First-principles data

According to r2SCAN + T-matrix and Boltzmann transport, F substituting for P in zinc blende gallium phosphide (charge state +2, off-center F, free-carrier scattering neglected, defect concentration 1×10²⁰ cm⁻³) (remark: this method missed its lab check on dopants that give free carriers; the defect's scattering is probably a little low) has a κ_lat at room temperature with the defect modeled as a pure force-constant perturbation of 28.7 W m-1 K-1. At the PBEsol (partly with r2SCAN force constants) + T-matrix and Boltzmann transport level, interstitial As in beta-silicon nitride (q = +2, 1 unpaired spin, defect density 1e20 cm⁻³, without phonon-carrier scattering) (remark: the same calculation in r2SCAN missed its lab check on dopants that give free carriers; the defect's scattering is probably a little low; leaves out scattering by the defect's spin or reorientation; this method makes the pure crystal's conductivity far too high; rough, as an atom is too loosely held to be harmonic) shows a lattice thermal conductivity perpendicular to the c axis at room temperature of 69.1 W m-1 K-1 and a κph(300 K) along c of 157 W m-1 K-1. At the r2SCAN + T-matrix and Boltzmann transport level, Hf on C's site in 3C-SiC in F-43m (neutral, Hf relaxed off the site, like an interstitial beside a vacancy) (remark: this method missed its lab check; may not be converged in the phonon mesh) shows a lattice thermal conductivity at room temperature for a defect concentration of 1 × 10¹⁷ cm⁻³ of 500 W m-1 K-1, a κL at room temperature with 1 × 10¹⁸ defects/cm³ of 466 W m-1 K-1, a lattice thermal conductivity at room temperature for a defect concentration of 1 × 10¹⁹ cm⁻³ of 328 W m-1 K-1 and a lattice thermal conductivity κL (300 K, 1e20 defects/cm³) of 123 W m-1 K-1. According to r2SCAN + T-matrix and Boltzmann transport, Ge on Al's site in alpha-Al2O3 in R-3c (charge -1, no free-carrier scattering, 1e20 defects/cm³) (remark: this method missed its lab check on dopants that give free carriers; the defect's scattering is probably a little low) has a lattice thermal conductivity perpendicular to the c axis at room temperature of 28.4 W m-1 K-1 and a κph(300 K) along c of 28.6 W m-1 K-1. At the r2SCAN + T-matrix and Boltzmann transport level, interstitial H in magnesium oxide in No. 225 (charge state +1, free-carrier scattering neglected, defect concentration 1 × 10²⁰ cm⁻³) (remark: this method missed its lab check on dopants that give free carriers; the defect's scattering is probably a little low) shows a lattice thermal conductivity κL at room temperature with the defect modeled as a massless force-constant perturbation of 42.9 W m-1 K-1. At the HSE06 (partly with r2SCAN force constants) + T-matrix and Boltzmann transport level, interstitial Ni in cubic indium phosphide in No. 216 (electrically neutral) (remark: the same calculation in r2SCAN missed its lab check; rough, as an atom is too loosely held to be harmonic) shows a lattice thermal conductivity at room temperature for a defect concentration of 1 × 10¹⁷ cm⁻³ of 70.6 W m-1 K-1, a κL at room temperature with 1 × 10¹⁸ defects/cm³ of 63.4 W m-1 K-1, a lattice thermal conductivity at room temperature for a defect concentration of 1 × 10¹⁹ cm⁻³ of 43.2 W m-1 K-1, a lattice thermal conductivity κL (300 K, 1e20 defects/cm³) of 21.8 W m-1 K-1 and a lattice part of the thermal conductivity at room temperature with 1 × 10²¹ defects per cm³ of 10.5 W m-1 K-1. At the HSE06 (partly with r2SCAN force constants) + T-matrix and Boltzmann transport level, Be on Ga's site in beta-Ga2O3 in C2/m (tetrahedral Ga site, charge -1, no free-carrier scattering, 1e20 defects/cm³, axes b < c < a) (remark: the same calculation in r2SCAN missed its lab check on dopants that give free carriers; the defect's scattering is probably a little low; the change in the bonds probably reaches beyond the atoms calculated) shows a lattice thermal conductivity κ_lat in the [100] direction at room temperature of 11.6 W m-1 K-1, a lattice thermal conductivity along the b axis at room temperature of 18.0 W m-1 K-1 and a phonon thermal conductivity normal to the (001) plane at room temperature of 15.5 W m-1 K-1. At the HSE06 (partly with r2SCAN force constants) + T-matrix and Boltzmann transport level, Hf on In's site in ZnInGaO4 in R3m (ordered model, charge +1, no free-carrier scattering, 1e20 defects/cm³, averaged over directions) (remark: the same calculation in r2SCAN missed its lab check on dopants that give free carriers; the real, disordered material conducts heat much less well) shows a κ_lat at room temperature with the defects modeled as pure mass disorder of 23.6 W m-1 K-1. At the HSE06 (partly with r2SCAN force constants) + T-matrix and Boltzmann transport level, Pt substituting for Sn in rutile tin dioxide (charge state 0, defect concentration 1×10²⁰ cm⁻³, orientational average) (remark: the same calculation in r2SCAN missed its lab check) shows a κ_lat at room temperature with the defects modeled as pure mass disorder of 41.3 W m-1 K-1 and a κ_lat at room temperature with the defect modeled as a pure force-constant perturbation of 43.5 W m-1 K-1. At the HSE06 (partly with r2SCAN force constants) + T-matrix and Boltzmann transport level, a vacancy on the Be sublattice of wurtzite beryllium oxide in No. 186 (defects of charge -2, no scattering by free electrons or holes, mean over crystal directions) (remark: the same calculation in r2SCAN missed its lab check on dopants that give free carriers; the defect's scattering is probably a little low; a lower structure may have been missed; this charge state may not be the stable one) shows a lattice thermal conductivity at room temperature for a defect concentration of 1 × 10¹⁷ cm⁻³ of 382 W m-1 K-1, a κL at room temperature with 1 × 10¹⁸ defects/cm³ of 377 W m-1 K-1, a lattice thermal conductivity at room temperature for a defect concentration of 1 × 10¹⁹ cm⁻³ of 338 W m-1 K-1, a lattice thermal conductivity κL (300 K, 1e20 defects/cm³) of 192 W m-1 K-1 and a lattice part of the thermal conductivity at room temperature with 1 × 10²¹ defects per cm³ of 68.9 W m-1 K-1. According to HSE06 (partly with r2SCAN force constants) + T-matrix and Boltzmann transport, interstitial B in diamond-cubic germanium in No. 227 (defect charge +1, carrier-phonon scattering not included) (remark: the same calculation in r2SCAN missed its lab check on dopants that give free carriers; from a small supercell, whose images affect the defect strongly) has a lattice thermal conductivity at room temperature for a defect concentration of 1 × 10¹⁷ cm⁻³ of 66.4 W m-1 K-1, a κL at room temperature with 1 × 10¹⁸ defects/cm³ of 65.9 W m-1 K-1, a lattice thermal conductivity at room temperature for a defect concentration of 1 × 10¹⁹ cm⁻³ of 61.8 W m-1 K-1, a lattice thermal conductivity κL (300 K, 1e20 defects/cm³) of 46.1 W m-1 K-1 and a lattice part of the thermal conductivity at room temperature with 1 × 10²¹ defects per cm³ of 28.0 W m-1 K-1. At the r2SCAN + T-matrix and Boltzmann transport level, In at a substitutional site in c-silicon (charge state -1, free-carrier scattering neglected, defect concentration 1 × 10²⁰ cm⁻³) (remark: this method missed its lab check on dopants that give free carriers) shows a κ_lat at room temperature with the defects modeled as pure mass disorder of 78.0 W m-1 K-1 and a κ_lat at room temperature with the defect modeled as a pure force-constant perturbation of 125 W m-1 K-1. According to r2SCAN + T-matrix and Boltzmann transport, La substituting for Ga in alpha-gallium nitride (with 1 × 10²⁰ cm⁻³ of charge-neutral defects) (remark: this method missed its lab check) has a lattice thermal conductivity perpendicular to the c axis at room temperature of 91.4 W m-1 K-1 and a κph(300 K) along c of 90.5 W m-1 K-1. According to r2SCAN + T-matrix and Boltzmann transport, O substituting for As in zinc blende gallium arsenide (charge state +1, free-carrier scattering neglected, defect concentration 1 × 10²⁰ cm⁻³) (remark: this method missed its lab check on dopants that give free carriers) has a κ_lat at room temperature with the defects modeled as pure mass disorder of 36.6 W m-1 K-1. In experiments on ZrO2 (P21/c), the thermal conductivity is 7.1 W/(m K) (monoclinic, ceramic, 298 K). At the HSE06 (partly with r2SCAN force constants) + Boltzmann transport (3- and 4-phonon and isotope scattering) level, monoclinic zirconia in No. 14 (axes labelled in order of increasing length, a to c) (remark: not checked against measurements; the host's anharmonic force constants fit less well than usual) shows a lattice thermal conductivity κ_lat in the [100] direction at room temperature of 10.8 W m-1 K-1, a lattice thermal conductivity along the b axis at room temperature of 13.0 W m-1 K-1 and a phonon thermal conductivity normal to the (001) plane at room temperature of 9.53 W m-1 K-1. At the r2SCAN + T-matrix and Boltzmann transport level, P on O's site in monoclinic HfO2 in P21/c (threefold O site, charge +5, P relaxed off the site, like an interstitial beside a vacancy, no free-carrier scattering, 1e20 defects/cm³, averaged over directions) (remark: this method missed its lab check on dopants that give free carriers; the defect's scattering is probably a little low; the host's anharmonic force constants fit less well than usual) shows a κ_lat at room temperature with the defect modeled as a pure force-constant perturbation of 8.80 W m-1 K-1.